Within harmonic transition-state theory on rev-vdW-DF2, the reaction CH3OH* → CH3O* + H* on Ir(211) precovered with 1.6 hfac per nm² (1.82 nm² cell, hfac: hexafluoroacetylacetonate) (remark: this method missed its lab check on clean surfaces' barriers; any barrier to entering the layer is left out) is found to have a log₁₀ of the reaction probability per gas-surface collision at 300 °C, without blocking by the layer of 0.0.
the reaction Rh(EtCp)(chd)* → Rh(cyclo[C(CHCH3)CHCHCHCH])(chd)* + H* on Rh(111) precovered with 1.3 (EtCp) per nm² (1.57 nm² cell, chd: 1,3-cyclohexadiene) was studied in harmonic transition-state theory on rev-vdW-DF2 (remark: this method missed its lab check on clean surfaces' barriers; any barrier to entering the layer is left out; may be too fast, as any rise to the separated fragments isn't counted), where its log₁₀ of the reaction probability per gas-surface collision at 300 °C, without blocking by the layer equals 0.0.
Within harmonic transition-state theory on rev-vdW-DF2, the reaction H₂* → 2 H* on Ru(101̄5) precovered with 2.4 Me-amd per nm² (1.69 nm² cell, Me-amd: N,N'-dimethylacetamidinate) (remark: this method missed its lab check on clean surfaces' barriers; any barrier to entering the layer is left out) is found to have a log₁₀ of the reaction probability per gas-surface collision at 300 °C, without blocking by the layer of -0.3.
Within harmonic transition-state theory on r²SCAN+rVV10//rev-vdW-DF2, the reaction IrF₆* → IrF₅* + F* on Si-terminated IrSi(011) (axes b < a < c) precovered with 7.6 I per nm² (simulation cell of 1.57 nm² in the surface plane) (remark: the same calculation in rev-vdW-DF2 missed its lab check on clean surfaces' barriers; the layer rearranges into a higher form than its reference, and a lower one may exist; any barrier to entering the layer is left out; may be too fast, as any rise to the separated fragments isn't counted) is found to have a log₁₀ of the reaction probability per gas-surface collision at 300 °C, without blocking by the layer of 0.0.